Calculations on the point defect Pb_Al in monoclinic indium gallium aluminum arsenide (In3Ga2AlAs6) (Pm) (on 1 of 4 sublattice sites) with r²SCAN yield a calculated E_gap (HOMO-LUMO) of 0.000 eV.
With r2SCAN+D3(BJ), we obtain for monoclinic Cu2GeO3(010) surface (Cc) (5.3 Å thick film) an E_vac − E_VBM of 6.3 eV.
With PBEsol, we obtain for the point defect Al_Si (next to 4 Nb, 9 Si and 1 Ti) in orthorhombic titanium niobium silicide (TiNb2Si6) (C222) (on 1 of 24 sublattice sites) a substitutional energy of 0.5 eV.
Calculations on a neutral I vacancy (next to 1 Cs, 3 In and 2 Tl) in CsTlIn2I4 (P2/m) (32-atom cell) with WC yield a net magnetic moment of the simulation cell (spin only) of 0.998 μ_B and a largest local spin magnetic moment μ_spin of 0.253 μ_B.
Calculations on the (100) face of tetragonal LaRhNiGa2 intermetallic (P4/nmm) (8.5 Å thick film) with r2SCAN+rVV10 yield a calculated band gap of 0.0 eV.
With r²SCAN, we obtain for the point defect Ga_Sn (site 1 of 4) in rhombohedral ordered Sn0.5Ge0.5 (R3m) (on 1 of 16 sublattice sites) a substitutional energy of 0.0 eV.
With r2SCAN+SOC, we obtain for orthorhombic Sc2SiSe(010) surface (Cmcm) (10.4 Å thick film) a workfunction of 3.5 eV.
With PBEsol+DMFT, we obtain for a neutral Ga-on-Fe antisite in Mg2FeGa3 (P63/mmc) (36-atom cell) a maximum PM-phase persistent d-shell moment of 0.884 μ_B and a max. instantaneous d moment of 1.896 μ_B.
With BEEF-vdW, we obtain for the point defect Vac_Hf (q = 0) in orthorhombic magnesium manganese hafnium selenide (MgMnHfSe4) (Imma) (vs. pure elements, 28 atoms/cell) (remark: doubtful: it includes the strain energy of another functional's geometry) a formation energy E_f of 4.8 eV.
Calculations on monoclinic Ba3Mg3CdAu4 intermetallic (Cm) with SevenNet-0 (machine-learned potential) yield a Hill-averaged shear modulus G_H of 12.09 GPa, an E_VRH of 32.62 GPa, a highest zone-center phonon frequency of the computed cell of 201.1 1/cm, an alloy formation enthalpy from the Immm parent compounds Ba3Mg4Au4 and Ba3Cd4Au4 of -7.057 meV/atom, a polycrystalline Poisson's ratio ν (Hill average) of 0.349 and a longitudinal acoustic velocity (polycrystalline average) of 2.649 km/s.
Calculations on cubic VPd12 intermetallic (Im-3) with PET-OMAD-S (machine-learned potential) yield a formation energy of 0.0 eV/atom.
With HSE06, we obtain for orthorhombic Ti3MoPt intermetallic (Cmcm) an electronic density of states near the Fermi level (within about 0.2 eV) of 0.526 states/eV per atom.